DFT (r2SCAN) gives N-vacancy defect near the interface between Si2N2O and Si(001) (1.7 Å from interface 2 on the amorphous Si2N2O side, bonded to 3 Si atoms, EF at the valence-band top of Si, relative to molecular N2) (remark: one site in one model; not checked against measurements) an E^f (q = 0) of 3.51 eV and an E^f (q = -1) of 4.38 eV.
HSE06 (relaxed in HSE06) gives N on O's site in amorphous In-Ga-Zn oxide (In:Ga:Zn = 10:1:1) (at an O site originally bonded to In at 2.07 Å, In at 2.10 Å, In at 2.16 Å, Fermi level at the conduction band minimum, against ½N2 and ½O2) (remark: a learned potential made the glass; not checked against measurements, and a related check on crystals missed; one site in one model) a defect formation energy E^f[X^q] for q = +1 of 5.24 eV, a defect formation energy E^f[X^q] for q = 0 of 4.47 eV and a defect formation energy E^f[X^q] for q = -1 of 4.84 eV.
RPBE//rev-vdW-DF2 predicts that CH2CHCH on MnP-type RhSi(011), Si-terminated, in the b < a < c axis setting (remark: the same calculation in rev-vdW-DF2 missed its lab check) has an E_f (vs. CH4(g), H2(g)) of 3.51 eV.
optB88-vdW//rev-vdW-DF2 gives Al(CH3) adsorbed on Al-terminated θ-CuAl2(001) (remark: the same calculation in rev-vdW-DF2 missed its lab check) a formation energy, ΔE_form, using solid Al, CH4 gas and H2 gas as references of 0.35 eV.
hybrid DFT (HSE06) predicts that F on O's site in amorphous In-Ga oxide (In:Ga = 1:1) (at an O site originally bonded to Ga at 1.82 Å, In at 2.03 Å, Ga at 2.11 Å, Fermi level at the conduction band minimum, against ½F2 and ½O2) (remark: a learned potential made the glass; not checked against measurements; one site in one model) has a defect formation energy E^f[X^q] for q = +1 of -0.87 eV.
rev-vdW-DF2 gives CH2C adsorbed on the Al/Co-terminated CoAl(110) surface (remark: this method missed its lab check) an E_f (vs. CH4(g), H2(g)) of 1.71 eV.
DD-PBE0 gives the F_O defect in amorphous InGaZnO4 (O site originally coordinated by Zn (1.97 Å) and three In (2.06, 2.20, 2.21 Å), EF at the CBM, referenced to ½F2 and ½O2) (remark: a learned potential made the glass; not checked against measurements; one site in one model; the ion has left its site, so it's more like an interstitial near a neutral vacancy) a defect formation energy E^f[X^q] for q = -1 of -0.80 eV.
hybrid DFT (HSE06) predicts that interstitial H near the interface of SiO2 on 4H-SiC(1-100) (2.3 Å into the amorphous SiO2 from interface 1, bonded to 1 O at charge +1, bonded to 1 O at charge -1, Fermi level at the VBM of 4H-SiC, against H2 molecules) (remark: one site in one model; probably a metastable form; the H stays a proton, with its electrons on the stack's own atoms; not checked against measurements) has an E^f (q = 0) of 0.56 eV and an E^f (q = -1) of 2.06 eV.
rev-vdW-DF2 predicts that CH2CHCH on the (0001) surface of ruthenium (remark: this method missed its lab check) has an E_f (vs. CH4(g), H2(g)) of 1.91 eV.
r2SCAN+rVV10//rev-vdW-DF2 gives Mo(CO)2(NO) on the (321) surface of molybdenum (remark: the same calculation in rev-vdW-DF2 missed its lab check; some starts fell apart, so it may be short-lived) an E_form (ref. Mo(s), CH4(g), H2O(g), NH3(g), H2(g)) of 1.89 eV.
optB88-vdW//rev-vdW-DF2 gives the Mo2N(001) slab (β phase, Mo/N termination) with MoO(NH)(OH)Cl adsorbed (remark: the same calculation in rev-vdW-DF2 missed its lab check) an E_form (ref. Mo(s), HCl(g), NH3(g), H2O(g), H2(g)) of -5.13 eV.
DFT (r2SCAN) gives interstitial hydrogen near the Si(001)/SiO2 interface (model 2) (1.9 Å into the Si from interface 2, bonded to 2 Si at charge +1, bonded to 1 Si at charge -1, Fermi level at the VBM of Si, against H2 molecules) (remark: one site in one model; not checked against measurements) an E^f (q = +1) of 0.49 eV, an E^f (q = 0) of 0.81 eV and an E^f (q = -1) of 1.39 eV.
DFT (r2SCAN) predicts that a peroxide O-O bond arising from self-trapping of holes (net charge +2) in the amorphous Ga2O3 network (averaged over sites at the valence band maximum, Fermi level at the CBM, relative to the defect-free film) (remark: a learned potential made the glass; not checked against measurements, and a related check on crystals missed) has a defect formation energy E^f[X^q] for q = +2 of 4.38 eV.
HISS predicts that interstitial O atom in the vicinity of the a-Al2O3/a-InGaZnO4 interface (0.8 Å into the amorphous InGaZnO4 from interface 1, bonded to 1 O at charge +2, bonded to 1 Al + 1 Ga + 1 Zn at charge -2, Fermi level at the VBM of amorphous InGaZnO4, against O2 molecules) (remark: one site in one model; not checked against measurements) has an E^f (q = +2) of -2.67 eV, an E^f (q = +1) of -1.14 eV and an E^f (q = 0) of 0.87 eV.
hybrid DFT (HSE06) predicts that an O vacancy near an interface of the Hf0.5Zr0.5O2/SiO2/Si(001) stack (2.2 Å into the amorphous SiO2 from interface 1, the upper (001) face of Si against SiO2, at a site bonded to 2 Si, Fermi level at the VBM of Si, against O2 molecules) (remark: one site in one model; not converged with the cell's size; not checked against measurements) has an E^f (q = +2) of 7.29 eV and an E^f (q = +1) of 6.33 eV.
HISS gives near-interface oxygen vacancy in a-Al2O3/a-InGa3Zn2O8 (site with 2 Al and 1 Ga neighbors in amorphous Al2O3, 1.2 Å away from interface 1, electron chemical potential at the a-InGa3Zn2O8 VBM, with respect to O2 molecules) (remark: one site in one model; includes a wider rearrangement of the stack; not converged with the cell's size; not checked against measurements) an E^f (q = +1) of 2.32 eV.
DFT (r2SCAN) predicts that one N atom replacing one O atom in amorphous In-Zn oxide (In:Zn atomic ratio 1:3) (site: O, original coordination: 2 Zn (1.99, 2.02 Å) + 2 In (2.13, 2.30 Å), Fermi level: CBM, reference states: ½N2 and ½O2) (remark: a learned potential made the glass; not checked against measurements, and a related check on crystals missed; one site in one model) has a defect formation energy E^f[X^q] for q = -1 of 3.94 eV.
DD-PBE0 gives a single Cl-for-O substitution in an amorphous oxide with cation composition In:Ga:Zn = 1:2:1 (oxygen position formerly bound to gallium at 1.95 and 1.98 Å, zinc at 2.03 Å and indium at 2.16 Å, Fermi level at the bottom of the conduction band, relative to half a molecule each of Cl2 and O2) (remark: a learned potential made the glass; not checked against measurements; one site in one model) a defect formation energy E^f[X^q] for q = +1 of 2.04 eV and a defect formation energy E^f[X^q] for q = -1 of 2.25 eV.
r2SCAN+rVV10//rev-vdW-DF2 predicts that SiI on Si-terminated CoSi2(111) (remark: the same calculation in rev-vdW-DF2 missed its lab check) has a reaction energy to form it from the gases SiH4, HI and H2 of -1.84 eV.
DFT (r2SCAN) gives a single F-for-O substitution in an amorphous oxide with cation composition In:Ga:Zn = 1:3:6 (O site with original O–Zn bond lengths of 1.93, 1.98, 2.00 and 2.11 Å, EF at the CBM, referenced to ½F2 and ½O2) (remark: a learned potential made the glass; not checked against measurements; one site in one model; in a larger cell the conduction band may take its electrons) a defect formation energy E^f[X^q] for q = -1 of 0.69 eV.
r2SCAN+rVV10//rev-vdW-DF2 gives CCHCHC adsorbed on Rh(111) with an O precoverage of 6.0 nm⁻² (cell cross-section 1.01 nm^2) (remark: the same calculation in rev-vdW-DF2 missed its lab check on clean surfaces; the slab's lower magnetic state isn't used) an E_f (vs. CH4(g), H2(g)) of 5.16 eV and a ΔE_ads relative to the clean surface (positive = weaker adsorption) of 0.83 eV.
RPBE//rev-vdW-DF2 predicts that acac adsorbed on Al-terminated RuAl(100) (acac: acetylacetonate) (remark: the same calculation in rev-vdW-DF2 missed its lab check) has a reaction energy to form it from the gases CH4, H2O and H2 of 4.80 eV.
HSE06 (relaxed in HSE06) predicts that N on O's site in amorphous In-Ga-Zn oxide (In:Ga:Zn = 2:1:2) (at an O site originally bonded to Ga at 1.82 Å, Ga at 1.85 Å, Zn at 1.98 Å, Fermi level at the conduction band minimum, against ½N2 and ½O2) (remark: a learned potential made the glass; not checked against measurements, and a related check on crystals missed; one site in one model) has a defect formation energy E^f[X^q] for q = +1 of 5.29 eV, a defect formation energy E^f[X^q] for q = 0 of 4.61 eV and a defect formation energy E^f[X^q] for q = -1 of 3.94 eV.
optB88-vdW//rev-vdW-DF2 predicts that Si(CH3)3 on the (111) surface of iridium (remark: the same calculation in rev-vdW-DF2 missed its lab check) has a reaction energy to form it from the gases CH4, SiH4 and H2 of -0.79 eV.